F6HfSr in #166 / r2SCAN+D3(BJ)-ATM / ΔH_f: -4.1 eV/atom